{"compound": "H-terminated Ge(001)-(2×1) under +1.5% in-plane strain", "system": "reaction H* + H* → H2(g) (recombinative desorption) at neighbouring atoms of two dimers in one row (Ge-H and Ge-H), 2.64 nm² surface cell", "method": "RPBE//r2SCAN+rVV10", "remark": "not checked against measurements", "reaction energy (to the separated products) [eV]": 1.26, "reaction energy (to the adsorbed products, before desorption) [eV]": 1.28, "desorption energy of the gaseous product [eV]": -0.03}
{"compound": "amorphous In-Ga-Zn-O (In:Ga:Zn = 2:1:3)", "system": "In atom (bonded to 5 O; 3.82 Å from the defect) at interstitial H (charge +1; as a hydroxyl; nearest metals Zn at 2.4 Å, Zn at 2.4 Å, In at 2.7 Å, In at 2.8 Å and In at 2.8 Å)", "method": "r2SCAN meta-GGA", "remark": "not checked against measurements; a learned potential made the glass; without the cell's charged background, about 0.2 eV higher per unit of positive charge; with the core hole its sign may differ", "initial-state In 1s binding-energy shift (relative to its element's mean in the defect-free film) [eV]": 0.06, "initial-state In 1s binding-energy shift (relative to the same atom without the defect) [eV]": 0.14}
{"compound": "an isolated pair of neutral Mg and Co atoms", "system": "lowest electronic state found", "method": "scalar-relativistic r2SCAN", "highest occupied orbital energy (1.6 Å apart) [eV]": -3.27, "highest occupied orbital energy (1.8 Å apart) [eV]": -3.81, "highest occupied orbital energy (2 Å apart) [eV]": -3.90, "highest occupied orbital energy (2.2 Å apart) [eV]": -4.00}
{"compound": "clean Ru(0001) surface", "system": "tricarbonyl(trimethylenemethane)ruthenium adsorbed on a full inhibitor layer of methanesulfonic acid (bound by MeSO3H → CH3SO3* + ½ H2; 5.7 per nm²), 1.57 nm² supercell", "method": "r2SCAN+rVV10", "shortest distance from the molecule's C to an inhibitor's H [Å]": 2.66, "height of the precursor's Ru above the undisturbed layer's top heavy atom [Å]": 3.3, "net Bader charge of the adsorbed molecule [e]": 0.00}
{"compound": "dissociative (e,2e) reaction of gas-phase TiH4 leading to atomic H and rearranged TiH3⁺", "method": "B2GP-PLYP-D3(BJ)//ωB97X-D3(BJ)", "remark": "not checked against measurements", "thermochemical threshold energy at 0 K [eV]": 9.27}
{"compound": "2×1 reconstruction of the clean Si(001) surface", "system": "reaction SiH3CH3(g) → SiH2CH3* + H* (dissociative adsorption; SiH2CH3 goes to the Ge atom and H to the Si atom) at the two atoms of one dimer (bare Si and bare Ge), 2.36 nm² surface cell", "method": "r2SCAN+rVV10", "zero-point correction to the activation barrier (from the adsorbed state) [eV]": -0.02, "zero-point correction to the transition-state energy (relative to the separated reactants) [eV]": 0.01, "zero-point correction to the adsorption energy before reaction [eV]": 0.03, "zero-point correction to the reaction energy (from the separated reactants to the product) [eV]": 0.04}
{"compound": "interstitial H near the interfaces of SiO2 on 4H-SiC(0001) and (000-1)", "system": "4.7 Å into the 4H-SiC from interface 2, the C face, (000-1), of 4H-SiC against SiO2, bonded to 1 C + 1 Si at charge +1, bonded to 3 Si at charge -1", "method": "HSE06 hybrid DFT", "remark": "one site in one model", "net spin moment (charge state 0) [μB]": 1, "intrinsic atomic orbital (IAO) charge of the H atom (charge state 0) [e]": 0.01, "largest Hirshfeld spin of one atom, on H (charge state 0) [μB]": 0.27}
{"compound": "bixbyite In2O3", "space_group": "Ia-3", "system": "C on O's site, charge -1, 1 unpaired electron, no free-carrier scattering, 1e20 defects/cm³", "method": "PBEsol (partly with r2SCAN force constants) + T-matrix and Boltzmann transport", "remark": "the same calculation in r2SCAN missed its lab check on dopants that give free carriers; the defect's scattering is probably a little low; leaves out scattering by the defect's spin or reorientation; the change in the bonds probably reaches beyond the atoms calculated", "lattice thermal conductivity at 300 K (with only the defect's force-constant change) [W/(m K)]": 11.4}
{"compound": "SiCl3CH3 adsorbed on Ni/Si-terminated NiSi(111)", "method": "r2SCAN+rVV10//rev-vdW-DF2", "remark": "the same calculation in rev-vdW-DF2 missed its lab check", "adsorption energy (negative if bound) [eV]": -0.47, "formation energy (against CH4(g), SiH4(g), HCl(g) and H2(g)) [eV]": -2.96}
{"compound": "melt-quenched amorphous InGaZnO4 (quench rate 270 K/ps)", "system": "In atom (neighbours O at 2.06, 2.10, 2.15, 2.19 and 2.21 Å; nearest metal Ga at 2.99 Å; 2.48 Å from the defect) at an O vacancy (charge +1; the missing O was bonded to 1 In, 1 Ga and 1 Zn; nearest metals Zn at 1.7 Å, Ga at 2.1 Å, In at 2.5 Å, Ga at 3.2 Å and Ga at 3.5 Å)", "method": "r2SCAN meta-GGA", "remark": "a learned potential made the glass; this form is never the stable one in HSE06", "net s spin on the atom (in its PAW sphere) [electrons]": 0.002, "net p spin on the atom (in its PAW sphere) [electrons]": 0.006, "net d spin on the atom (in its PAW sphere) [electrons]": 0.006}
{"compound": "Ba-deficient BaTiO3 perovskite (1 Ba vacancy and 2 H on interstitial sites per 8 f.u.)", "system": "stress-free P1 cell, most stable ordering found, pseudocubic frame with a ≤ b ≤ c", "method": "DFT-LDA", "remark": "not checked against measurements", "lattice constant a [Å]": 3.910, "lattice constant b [Å]": 3.964, "lattice constant c [Å]": 3.977, "volume per formula unit [Å³]": 61.63, "mean bond angle at the anions that join octahedra [degrees]": 172.3, "largest deviation of a cell angle from 90° [degrees]": 0.1}
{"compound": "gas-phase dissociative ionization e⁻ + Cu(NHMe) → Cu + NHMe⁺ (rearranged) + 2 e⁻", "method": "CCSD(T)//ωB97X-D3(BJ)", "remark": "not checked against measurements", "thermochemical threshold energy at 0 K [eV]": 8.27}
{"compound": "single Ag adatom on Ag(111) with 1.5% in-plane biaxial compression", "method": "r2SCAN+rVV10", "distance to the nearest Ag atom (at its lowest site) [Å]": 2.71, "height above the clean surface's outermost atom (at its lowest site) [Å]": 2.11, "Bader charge (at its lowest site) [e]": 0.03, "magnitude of its Hirshfeld spin moment (at its lowest site) [μB]": 0.00, "energy in the hcp hollow less that in the fcc hollow [eV]": 0.004}
{"compound": "bare Ir(111) surface", "system": "ordered monolayer of the thiol C12H26S (R-SH → RS* + ½ H2, R = dodecyl), Γ = 4.49 molecules nm⁻², 2/cell", "method": "rev-vdW-DF2", "remark": "not checked against measurements", "work function of the uncoated surface [eV]": 5.78}
{"compound": "initially clean GaN(10-10) after adsorption of 2.0 F atoms per nm²", "system": "reaction F(g) → F(surface), 0.99 nm² surface cell", "method": "r2SCAN+rVV10", "remark": "not checked against measurements", "mean reaction energy (from zero up to this coverage) [eV]": -3.94}
{"compound": "bare Co(0001)", "system": "C atom (in C4H9S; bonded to 2 H, C and S) of reacted BuSH (split into C4H9S (on Co) and H (on Co)), coverage 1.19 per nm²", "method": "RPBE ΔSCF on r2SCAN+rVV10 geometries", "remark": "its lab check passed, but had no case like this; other products may be lower", "core-level C 1s binding energy (from the Fermi level, calibrated to one measured line) [eV]": 284.63}
{"compound": "a-SiOCN (11 at.% H, Si40O40N18C10H14 supercell)", "system": "one N2 molecule, at one cell's bottleneck, in a ring of 8 Si, 1 C, 2 N and 5 O atoms, centred 2.14 Å from the nearest atom of the undisturbed glass, closest contact N to H 2.38 Å, at the transition state", "method": "r2SCAN+rVV10", "remark": "the glass is a bond-switching model; for the intact gas, which may also react with the glass", "harmonic wavenumber of the guest with the glass held still (highest mode) [cm-1]": 2480, "harmonic wavenumber of the guest with the glass held still (2nd highest mode) [cm-1]": 230, "harmonic wavenumber of the guest with the glass held still (3rd highest mode) [cm-1]": 210, "harmonic wavenumber of the guest with the glass held still (4th highest mode) [cm-1]": 180, "harmonic wavenumber of the guest with the glass held still (5th highest mode) [cm-1]": 150}
{"compound": "gas-phase oxidative addition RhCp(CO) + Si2H6 → Rh(SiH3)2Cp(CO)", "method": "ωB97M-V//ωB97X-D3(BJ)", "remark": "this method missed its lab check on transition metals' reaction enthalpies", "reaction enthalpy at 298 K [kJ/mol]": -261.3, "Gibbs energy of reaction at 100 °C and 1 bar [kJ/mol]": -195.3, "Gibbs energy of reaction at 200 °C and 1 bar [kJ/mol]": -177.3, "Gibbs energy of reaction at 300 °C and 1 bar [kJ/mol]": -159.3, "Gibbs energy of reaction at 400 °C and 1 bar [kJ/mol]": -141.4}
{"compound": "single Al atom on suspended single-layer 1T-ZrS2 with one V_S in the top face", "system": "where the adatom comes to rest after approaching the upper face", "method": "r2SCAN+rVV10", "remark": "this method missed its lab check", "height above the sheet's mid-plane [Å]": 2.15}
{"compound": "a single Cu adatom on Cu(111) under 3% of biaxial compression", "method": "r2SCAN+rVV10", "distance to the nearest Cu atom (at its lowest site) [Å]": 2.35, "height above the clean surface's outermost atom (at its lowest site) [Å]": 1.83, "Bader charge (at its lowest site) [e]": 0.09, "magnitude of its Hirshfeld spin moment (at its lowest site) [μB]": 0.00, "energy in the hcp hollow less that in the fcc hollow [eV]": 0.013}
{"compound": "dehydrated a-SiO2 surface carrying free OH groups (1.4 per nm²) alongside strained, exposed Si atoms", "system": "Hf atom (in C3H9HfO3; bonded to 3 O, and to 3 O of the surface) of reacted Hf(OMe)4 (split into C3H9HfO3 (on O and Si) and CH3O (on Si)), coverage 0.69 × 10¹⁴ cm⁻²", "method": "PBEsol ΔSCF on r2SCAN+rVV10 geometries", "remark": "not checked against measurements; one small patch, and a learned potential made the glass; the surface is metastable, as it has a lower form; other products may be lower; less sure for a transition metal in a compound", "core-level Hf 4f7/2 binding-energy shift (relative to Hf bonded to 4 O in gaseous Hf(OMe)4) [eV]": 0.25}
{"compound": "bare Mo(110)", "system": "Cl atom (in ClH2Si; bonded to Si) of the adsorbed product of the step SiH2Cl2 → SiH2Cl* + Cl*, coverage 0.89 per nm²", "method": "PBEsol ΔSCF on r2SCAN+rVV10 geometries", "remark": "its lab check passed, but had no case like this; the product may have lower forms", "core-level Cl 2p3/2 binding energy (from the Fermi level, calibrated to one measured line) [eV]": 199.28}
{"compound": "the reaction SiHCl3* → SiHCl2* + Cl* on Si-terminated NbSi2(10-12)", "method": "RPBE//rev-vdW-DF2", "remark": "the path may rise further; only an estimate, as no saddle converged; the reactant is unbound in this method, so this means little", "activation barrier from the adsorbed reactant [eV]": 0.27}
{"compound": "Cu2O", "space_group": "Pn-3m", "system": "Cl on O's site next to interstitial H, in its lowest form at each charge", "method": "HSE06 hybrid DFT", "remark": "the supercell may bias an open shell's anisotropy; not checked against measurements", "transition level above the valence band top at a hydrostatic volume change of -1.5% (0/-1) [eV]": 1.792, "transition level above the valence band top at -2% biaxial strain in the (001) plane in the most favourable orientation (0/-1) [eV]": 1.780, "transition level above the valence band top at -1% strain under uniaxial stress along [110] in the most favourable orientation (0/-1) [eV]": 1.854, "transition level above the valence band top at +1% strain under uniaxial stress along [110] in the most favourable orientation (0/-1) [eV]": 1.886}
{"compound": "Si2N2O glass", "system": "reaction Si-O + NH3 → Si-NH2 + H-O of one molecule with one Si-O bond, 3 typical bonds, averaged", "method": "rev-vdW-DF2 on r2SCAN+rVV10 geometries", "remark": "barely checked against measurements; a learned potential made the glass; probably about 0.2 eV too low, to judge by coupled cluster on molecules; at some sites the attacked bond doesn't fully break; includes the molecule's move from another atom, where it may react more easily; at some sites a higher saddle may lie on the way", "activation barrier (from the molecule's lowest state beside the bond) [eV]": 2.81}
{"compound": "product complex of the gas-phase protolysis MoH2Cp2 + N2H4 → MoH2(NH2NH)Cp + CpH", "system": "multiplicity = 1", "method": "ωB97X-D3(BJ)", "Mo-C distance (bond that the reaction breaks) [Å]": 2.30, "Mo-C Mayer bond order (bond that the reaction breaks)": 1.28, "H-N distance (bond that the reaction breaks) [Å]": 2.57, "H-N Mayer bond order (bond that the reaction breaks)": 0.00, "Mo-N distance (bond that the reaction forms) [Å]": 2.07, "Mo-N Mayer bond order (bond that the reaction forms)": 1.42}
{"compound": "tetragonal (P42/nmc) ZrO2 with La on 12.5% of the cation sites and compensating vacancies on 3.12% of the O sites, with the dopants filling adjacent cation planes in turn, normal to the polar phase's a axis", "system": "Zr28La4O62 supercell, zero stress", "method": "GGA-PBEsol", "remark": "not checked against measurements; the tetragonal cell is distorted, and is tetragonal only on average", "calculated band gap (counting any defect levels) [eV]": 3.89}
{"compound": "amorphous Ta2O5 with 4.7 OH per nm²", "system": "reaction C4H12NSi* + H2 → C4H13NSi + H* at a full inhibitor layer of bis(dimethylamino)dimethylsilane (bound by SiMe2(NMe2)2 + H* → SiC4H12N* + C2H7N; 3.1 per nm²), 1.27 nm² cell, gas at 10 Pa", "method": "transition-state theory on HSE06-D3(BJ)//r2SCAN+rVV10", "remark": "r2SCAN+rVV10 missed its lab check on layers' densities and losses; from a constrained structure, not a true saddle; one patch of a glass that a learned potential made; the slab has a lower form; with estimated vibrations", "log10 of the rate constant of the reaction from the adsorbed state in s⁻¹ (250 °C)": -13.6}
{"compound": "SiH3 adsorbed on bare RuAl(110)", "system": "coverage 1.00 per nm², reacted: split into SiH (on Ru) and 2 × H (on Ru), 2 Si-H bonds opened", "method": "r2SCAN+rVV10", "remark": "this method missed its lab check; other products may be lower", "reactive adsorption energy from the gas (negative if exothermic) [eV]": -4.99}
{"compound": "F⁻ + ClO3⁺ ion-pair channel of gas-phase ClO3F under electron impact", "method": "ωB97M-V//ωB97X-D3(BJ)", "remark": "not checked against measurements", "thermochemical threshold energy at 0 K [eV]": 10.46}
{"compound": "decomposition of HCO* into CO* and H* over the Mo/Si-terminated (110) facet of MoSi2 in its tetragonal phase", "method": "harmonic transition-state theory on r2SCAN+rVV10//rev-vdW-DF2", "remark": "the same calculation in rev-vdW-DF2 missed its lab check on barriers", "log10 of the forward rate constant in s⁻¹ (200 °C)": 2.0, "log10 of the forward rate constant in s⁻¹ (300 °C)": 4.1, "log10 of the forward rate constant in s⁻¹ (400 °C)": 5.6, "log10 of the backward rate constant in s⁻¹ (300 °C, per site at unit coverages)": 0.7}
{"compound": "Rh adatom on a free-standing h-BN monolayer with a 21.8° 5-7 grain boundary with N-N bonds", "method": "rev-vdW-DF2 on r2SCAN+rVV10 geometries", "remark": "the same calculation in r2SCAN+rVV10 missed its lab check; the highest hop lies on one face, not in the crossing", "energy relative to the free atom (at the transition state for passing through) [eV]": -0.39, "energy relative to an adatom on the pristine sheet (at the transition state for passing through) [eV]": 0.94}